4H-ZnS(11$\bar{2}$0) surface / band alignment in G0W0 (on r2SCAN's bands) / G₀W₀ ionisation potential (IP): 7.31 eV / G0W0 electron affinity of the most stable surface: 3.52 eV; vs lab value: ZnS (phase not stated): ionisation energy = 7.5 eV; ZnS (zincblende, F-43m): electron affinity = 3.9 eV
Sn$_{2}$TeO$_{7}$(100) surface (C222$_{1}$, no. 20) / G0W0 from r2SCAN, with the vacuum from r2SCAN / G₀W₀ ionisation potential (IP): 11.64 eV / G0W0 electron affinity: 8.87 eV
Be3ZnPo2Te2 (Pm), (100) surface / band alignment in G0W0 (on r2SCAN's bands) / G₀W₀ ionisation potential (IP): 5.55 eV / G0W0 electron affinity of the most stable surface: 3.07 eV
SbO(AsO$_{4}$) (P2$_{1}$2$_{1}$2$_{1}$, no. 19), (010) facet / band alignment in G0W0 (on r2SCAN's bands) / G₀W₀ ionisation potential (IP): 11.35 eV / G0W0 electron affinity of the most stable surface: 6.31 eV